Calculations on Mg migration by the interstitial mechanism in TaN in P-62m with PBEsol on r²SCAN geometries (remark: not checked against measurements) yield an energy barrier for migration parallel to [001] of 0.73 eV and a migration energy for three-dimensional diffusion of 0.95 eV.

Calculations on an ordered monolayer of the thiol C6H6S (R-SH → RS* + H*, R = phenyl, H* on a surface anion) on clean (110) facet of RuO2 with rev-vdW-DF2 (remark: not checked against measurements; r2SCAN+rVV10's magnetism here may be an artefact; a small difference, which magnifies errors; at one density or more, without spin, though the layer may be magnetic) yield a ΔE per added molecule (2.55 → 3.40 molecules/nm², ΔE < 0 favorable) of -1.3 eV and a ΔE per added molecule (3.40 → 5.10 molecules/nm², ΔE < 0 favorable) of -1.3 eV.

With r2SCAN meta-GGA, we obtain for the (11-20) surface of ZrB2 in P6/mmm (AlB2-type structure, 15.8 Å slab, with a stepped cut in a cell of 5.49 × 7.10 Å, on one of the slab's two faces, for the B atom 0.05 Å below the outermost atom) a Bader charge of -0.98 e and a d_min(B-B) of 1.78 angstrom.

Calculations on the aqueous oxidation of the Si-Si bond of Si(SiH3)(OH)2-SiH3 (a cluster model of silicon) by H2O2 (no further explicit waters, etchant at 1 mol/L, one-step oxidation) with ωB97M-V/SMD//B3LYP-D4 (remark: this method missed its lab check; probably too high, as this functional overestimates saddles with a long O-O bond) yield an activation Gibbs energy ΔG‡ with respect to separated reactants, 2 Si–O bonds forming as Si–Si and O–O bonds break, with H transfer, 25 °C of 135.0 kJ mol⁻¹.